Calculated properties

[PBE0-D3(BJ)//ωB97X-D3(BJ)] gaseous Pt(NH2)2F4 (remark: spin-contaminated; a species has a lower, rearranged form): E(triplet) − E(singlet) = 6.8 kJ mol⁻¹
[r²SCAN-D4//ωB97X-D3(BJ)] gaseous MoH2(EtCp)(HCOO): E(triplet) − E(singlet) = 1.6 kJ mol⁻¹